cubic AlIr (Pm-3m), free-standing 0.75 nm thick (100) film, 5 atomic planes thick, aluminum outermost on each side by RPBE on rescaled r2SCAN geometries → density of states at the Fermi level 0.435 states/(eV atom)
trigonal Ta2N (P-3m1), randomly placed Ta vacancies, concentration 18% on the tantalum sublattice, 12.1 per 100 sites overall by GGA-PBEsol → density of states at the Fermi level 0.43 states/(eV atom)
RuAl (Pm-3m), free-standing 0.57 nm diameter [111] nanowire, 10 atoms per repeat, as Al5Ru5 by RPBE on rescaled r2SCAN geometries → density of states at the Fermi level 0.969 states/(eV atom)
hexagonal MoP (P-6m2), free-standing 0.8 nm thick (0001) film, 5-atomic-layer slab, Mo termination on both surfaces, ordered H overlayer adsorbed on the upper one at a coverage of 5.5 atoms/nm² by PBEsol on rescaled r2SCAN geometries (remark: functionals differ widely on its moments) → density of states at the Fermi level (per atom of the conductor) 1.38 states/(eV atom)